Simulation summary

r2SCAN+rVV10 run on isolated Ni adatom on Ru(0001) finished: shortest distance to an Ru atom at the most stable adsorption site = 2.37 Å, height above the topmost atom of the clean surface at the most stable adsorption site = 1.72 Å, Bader charge at the lowest-energy site = 0.03 e, size of the adatom's Hirshfeld spin moment at its lowest-energy binding site = 0.53 μB, ΔE_hcp-fcc = -0.218 eV